Within rev-vdW-DF2//r2SCAN+rVV10, the reaction La(acnac)2* + F* → La vacancy + LaF(acnac)2(g) (acnac = 4-iminopent-2-en-2-olate) at a top La atom (originally bonded to 9 F) on (0001) LaF3 surface (lateral cell area of 1.33 nm²) (remark: not checked against measurements; a state may be metastable) is found to have an etch product desorption energy of 4.68 eV. The reaction Ni(OCH3)* + Cl* → NiCl(OCH3)(g) at the added Ni atom (originally bonded to 4 Cl) on NiCl2(10-14) + 1 NiCl2 unit (lateral cell area of 1.44 nm²) was studied in r2SCAN+rVV10 (remark: not checked against measurements), where its etch product desorption energy equals 1.89 eV.